DFT results

intermetallic AuZn2Sn4 in R-3m, rhombohedral was studied in r2SCAN, where its plasma frequency ω_p equals 5.33 eV, its v_F,rms equals 9.42 ×10⁵ m/s, its ρ_0λ product equals 17.4 ×10⁻¹⁶ Ω m², its lowest plasma frequency ω_p equals 4.78 eV, its ω_p,max equals 5.58 eV and its ρλ product along the best axis equals 16.0 ×10⁻¹⁶ Ω m². intermetallic Y3MgIr8 in R3m, rhombohedral was studied in r2SCAN, where its plasma frequency ω_p equals 2.79 eV, its v_F,rms equals 2.61 ×10⁵ m/s, its ρ_0λ product equals 18.0 ×10⁻¹⁶ Ω m², its lowest plasma frequency ω_p equals 2.63 eV, its ω_p,max equals 2.87 eV and its ρλ product along the best axis equals 17.0 ×10⁻¹⁶ Ω m².